hexagonal AlAuSc in P-62c / PBEsol / density of states N(E) averaged over approximately EF ± 0.4 eV 0.454 states/eV per atom